Ru3NiCuAl3 (space group Amm2) was studied in DFT (r2SCAN), where its calculated bandgap equals 0.0 eV.

Within DFT (PBE), Al3PAs2 (space group P3m1) (biaxially strained by +1% in the (0001) plane) is found to have a calculated Eg^dir of 2.056 eV.